formula; symmetry; case; theory; remark; result
gas-phase dissociative ionization e⁻ + NbF5(NCMe) → NbF5⁺ + MeCN + 2 e⁻; -; NCMe: acetonitrile; B2GP-PLYP-D3(BJ)//ωB97X-D3(BJ); not checked against measurements; thermodynamic threshold energy at 0 K 14.14 eV
fluorine-covered silicon (111) surface; -; reaction H(g) + F* → HF(g) (abstraction by a radical) at a surface Si atom, cell cross-section 1.15 nm² parallel to the surface; transition-state theory on HSE06-D3(BJ)//r2SCAN+rVV10 with a CCSD(T) cluster correction; r2SCAN+rVV10 missed its lab check on barriers; "log10 of the number of barrier crossings per second per free site from the gas at 1 Torr, 400 °C -2.2; log10 of the number of barrier crossings per second per free site from the gas at 1 Torr, 600 °C 0.0; log10 of the number of barrier crossings per second per free site from the gas at 1 Torr, 800 °C 1.3; log10 of the number of barrier crossings per second per free site from the gas at 1 Torr, 1000 °C 2.3"
gas-phase reaction Ru(chd)(CO)2 + SiH3NHSiH3 → RuH(N(SiH3)2)(chd)(CO)2; -; "second reactant: a molecular model of an imide bridge; surface modeled: silicon nitride; chd: 1,3-cyclohexadiene"; PBE0-D3(BJ)//ωB97X-D3(BJ); "not checked against measurements; the new group bends back onto the metal, which a surface may not allow; a species has a lower, rearranged form; an atom bridges the metal and another atom in the product"; ΔrH(298 K) -21.5 kJ mol⁻¹
amorphous InGaZnO_x (In/Ga/Zn molar ratio 2/1/2); -; "In atom (bonded to 5 O and 1 H; to 5 O without the defect; 2.15 Å from the defect) at an O vacancy with one H 3.5 Å away (charge -1; as H on metal; the missing O was bonded to 1 In, 1 Ga and 1 Zn; the metals nearest to the vacant site are Zn at 1.7 Å, In at 1.9 Å, In at 2.4 Å, Zn at 3.3 Å and In at 3.4 Å)"; r²SCAN; "such values missed their lab check, which had only other elements; a learned potential made the glass; it may ionize in a larger cell; metals trap two of the electrons, and in HSE06 such forms are almost never as stable as charge +1"; "nuclear quadrupole interaction constant C_Q(¹¹⁵In) -230 MHz; asymmetry parameter of the nuclear quadrupole interaction 0.38"
SiHCl3(ads) → SiHCl2(ads) + Cl(ads) on Si-terminated IrSi(011), axes b < a < c, at an Ir precoverage of 19.1 nm⁻²; -; 1.57 nm² of surface per periodic cell; RPBE//rev-vdW-DF2; "not checked against measurements; the surface itself rearranges; it may split as it lands; an adsorbed state may be short-lived"; ΔEr (each adsorbed species calculated separately) -1.19 eV
protolytic elimination of CH4 from In(CH3)(NH2)2 + NH3 to form In(NH2)3 in the gas phase; -; -; ωB97X-D3(BJ); -; "bond length r(In–C) (reactant 1, reacting bond) 2.13 Å; In–C Mayer bond order in the first reactant (reacting bond) 1.06; Hirshfeld charge q_In in reactant 1 0.65 e; r(H-N) for the reacting bond of reactant 2 1.01 Å; Mayer bond order in reactant 2 of the H–N bond involved in the reaction 1.00"
surface reaction of adsorbed AlH(CH3)2Cl with adsorbed Cu, giving adsorbed AlH(CH3)Cl and Cu(CH3), on the mixed Al/Cu-terminated (001) face of η2-CuAl with axes ordered b < c < a; -; -; rev-vdW-DF2; this method puts whole depositions too far uphill; ΔEr (each adsorbed species calculated separately) -0.48 eV
the transition state of the gas-phase protolysis SiBr2(NH2)2 + NH3 → SiBr(NH2)3 + HBr; -; singlet path; ωB97X-D3(BJ); -; "r(H–Br) for the bond being formed 1.56 Å; forming-bond H-Br Mayer BO 0.75"
TiN(001)/amorphous Ta2O5/TiN(001) with an excess of 5.2 O atoms nm⁻²; -; "O atom (bonded to 1 Ti at 1.84 Å and 1 Ta at 1.92 Å with an angle of 153°; 3.5 Å from the defect's centre; 2.0 Å into the amorphous Ta2O5 from the electrode's outer plane) at interstitial H (2.4 Å into the amorphous Ta2O5 from the electrode's outer plane) in a stack"; r2SCAN ΔSCF; "atoms' shifts narrowly missed their lab check; one small model of the interface; the shift's zero is unsure by a few tenths of an eV"; shift in the oxygen 1s core-electron binding energy from its mean between 3 and 5.5 Å from the metal in defect-free amorphous Ta2O5 -0.38 eV
rutile germania; -; substitutional B on the O site, Δμi = 0 for all elements, relative to the elemental phases; rev-vdW-DF2 with HSE06 band edges; not checked against measurements; "E_form (EF at midgap) 2.74 eV; favoured charge state with the Fermi energy at the middle of the band gap 3 e"
4H-SiC; P63mc; Sc on Si's site next to interstitial C, 4H polytype, charge 0, spin 1/2, on the quasi-cubic site of Si, about Cs symmetry, nucleus: Si with 4 C at 1.83 to 1.95 Å, 4.6 Å from the atom with the most spin; DD-PBE0 on HSE06 geometries; -; spin-up minus spin-down electron count in the atom's Voronoi cell 0.011 electrons
the reaction SiCl4* → SiCl3* + Cl* on Si-terminated PtSi(011) (axes b < a < c) precovered with 10.1 Pt per nm²; -; 1.58 nm² cell; rev-vdW-DF2; "this method missed its lab check on clean surfaces' barriers; it binds differently on the clean surface"; ΔΔE_TS (covered − clean, each vs. gas phase) -0.51 eV